Q: What does r²SCAN+D3(BJ) give for In substituting for Ga (site 3 of 4) in Ga3PSb2 [R3] (1 in 24)?
A: The computed highest occupied to lowest unoccupied eigenvalue gap is 0.000 eV.

Q: What does MS1 give for the neutral v_Tl defect (9-fold site) in FeTl₃Cl₅ [Fmmm, no. 69] (calculated in a cell of 36 atoms)?
A: The computed highest occupied to lowest unoccupied eigenvalue gap is 0.000 eV.

Q: What does r²SCAN give for the neutral v_In defect (site 2 of 7) in In₇NAs₆ [R3m, no. 160] (calculated in a cell of 42 atoms) (remark: doubtful: the moment doesn't fit the electron count, so bands are partly filled on this k-mesh)?
A: The computed highest occupied to lowest unoccupied eigenvalue gap is 0.000 eV.

Task: estimate the GGA-PBEsol result for the In_Hg defect (site 2 of 2) in Zn₄Hg₃CdTe₈ [Pmm2, no. 25] (1 of 6 replaced).
Answer: computed highest occupied to lowest unoccupied eigenvalue gap 0.000 eV

Task: estimate the GGA-PBEsol result for P substituting for Si (site 1 of 4) in Ge3Si [P3m1] (1 in 12).
Answer: computed highest occupied to lowest unoccupied eigenvalue gap 0.000 eV

Q: What does GGA-PBEsol give for the Ga_Pb defect (site 1 of 2) in SnHfPb₂O₆ [R3, no. 146] (1 of 6 replaced)?
A: The computed highest occupied to lowest unoccupied eigenvalue gap is 0.174 eV.

Q: What does HSE give for vanadium at the Zr position in ZrHf₂S₃Se₃ [R3, no. 146] (1 of 4 replaced)?
A: The computed highest occupied to lowest unoccupied eigenvalue gap is 0.871 eV, the M_tot per cell is 1 μB and the largest atomic spin magnetic moment is 1.129 μB.

Q: What does BEEF-vdW give for the Bi_Cu defect (site 1 of 2) in SnZnCu₂S₄ [I-4, no. 82] (1 of 10 replaced)?
A: The computed highest occupied to lowest unoccupied eigenvalue gap is 0.000 eV.

Q: What does HLE17 give for the Ru_W defect in tetragonal WBaO₄ (1 of 8 replaced)?
A: The computed highest occupied to lowest unoccupied eigenvalue gap is 1.343 eV.

Q: What does HSE give for the neutral v_Ga defect (site 2 of 7) in AlGa₇As₇Sb [R3m, no. 160] (calculated in a cell of 48 atoms)?
A: The computed highest occupied to lowest unoccupied eigenvalue gap is 0.000 eV.

Task: estimate the DD-RSH-CAM result for F substituting for O (site 4 of 5) in ScAlTiO5 [Cmc21] (1 in 30).
Answer: computed highest occupied to lowest unoccupied eigenvalue gap 4.479 eV, M_tot per cell 1 μB and largest atomic spin magnetic moment 0.901 μB

Q: What does vdW-DF2 give for ZnSnSb2 [I-42d]?
A: The computed highest occupied to lowest unoccupied eigenvalue gap is 0.000 eV.